Simulation summary

Q: What does WC give for CoFe3B2 (Fmm2) (remark: doubtful: it includes the strain energy of another functional's geometry)?
A: The enthalpy of mixing ΔH_mix from the I4/mcm end members Fe2B and Co2B is -8.660 meV per atom.

Q: What does MACE-MPA-0 (machine-learned potential) give for FeCo3B2 (Fmm2) (remark: doubtful: the cell and its end members may not have kept one structure)?
A: The enthalpy of mixing ΔH_mix from the I4/mcm end members Fe2B and Co2B is -7.495 meV per atom.